DFT results

| Compound | Symmetry | Case | Functional | Remark | Result |
|---|---|---|---|---|---|
| tin platinum selenide (SnPtSe4) | #10 | Sb_Se (next to 1 Pt and 2 Sn), 1 out of 16 | PBEsol | doubtful: it includes the strain energy of another functional's geometry | energy of substitution 0.86 eV |
| 6R-CaSi2 | R-3m | neutral C interstitial, 24-atom cell, Ca-rich | LDA | doubtful: it includes the strain energy of another functional's geometry | E_f 2.32 eV |
| copper hafnium phosphide (Cu2HfP2) | #164 | (0001) face, thickness t = 12.1 Å | RPBE | - | calculated bandgap energy 0.00 eV |
| Na-Pb compound Na3Pb2 | #12 | - | PET-OMat-S (machine-learned potential) | - | atomic volume 31.6 Å3/atom |